Simulation summary

BiSbS3, 2D sheet by HSE06@PBE (remark: doubtful) -> electron affinity 4.96 eV
WSSe, sheet, +2% biaxial strain in its plane by DFT (PBE) (remark: doubtful) -> electron affinity 4.40 eV
GeS, 2D sheet by revPBE+SOC -> electron affinity 3.25 eV
Pb3Ge5S3Se5, 2D sheet, on the lattice of Sn3Ge5S3Se5 by DFT (PBEsol) (remark: doubtful) -> electron affinity 4.36 eV
Hf3S5Se, sheet by RPBE -> electron affinity 4.94 eV
YBiTa2O4S4, 2D sheet by WC (remark: doubtful) -> electron affinity 3.26 eV
CdO, 2D sheet, +1.2% biaxial strain in its plane by HSE06 hybrid DFT -> electron affinity 4.11 eV
Bi3SbSe2Te4, sheet, +1.5% biaxial strain in its plane by PBE0@PBE (remark: doubtful) -> electron affinity 4.48 eV
BiGaSe2Te, sheet by DFT (PBEsol) (remark: doubtful) -> electron affinity 5.31 eV
SnS2, 2D sheet, +1% biaxial strain in its plane by TPSS -> electron affinity 5.24 eV
GeSb2Se2Te2, 2D sheet by DFT (PBE) (remark: doubtful) -> electron affinity 5.23 eV
WMoSe4, sheet, +1% biaxial strain in its plane by r2SCAN meta-GGA -> electron affinity 4.04 eV
ZrSnS2Se2, sheet, +3% biaxial strain in its plane by DFT (PBEsol) -> electron affinity 5.81 eV
ordered Mg0.5Cd0.5Cl2, 2D sheet, +2% uniaxial strain in its plane, at right angles to a shortest lattice vector by r2SCAN meta-GGA -> electron affinity 3.25 eV
Sc2Ge2Se5, sheet, -1% biaxial strain in its plane by HSE06 hybrid DFT -> electron affinity 4.42 eV
GeCrTe3, sheet, +1.6% biaxial strain in its plane by rSCAN -> electron affinity 4.61 eV
ordered Ti0.5Hf0.5SSe, 2D sheet by SCAN -> electron affinity 5.71 eV
KF, 2D sheet by HSE06 hybrid DFT -> electron affinity 0.85 eV
HfS2, 2D sheet by DFT (PBE) -> electron affinity 5.33 eV
GeBrI, 2D sheet by DFT (PBEsol) (remark: doubtful) -> electron affinity 4.08 eV
ordered Sn0.75Ge0.25Se, 2D sheet by DFT (PBEsol) (remark: doubtful) -> electron affinity 3.52 eV
BiSc3Se3Te3, sheet by rSCAN (remark: doubtful) -> electron affinity 4.93 eV
AsP, 2D sheet, -0.75% biaxial strain in its plane by rSCAN -> electron affinity 4.04 eV
WSeTe, 2D sheet by HSE06 hybrid DFT (remark: doubtful) -> electron affinity 3.80 eV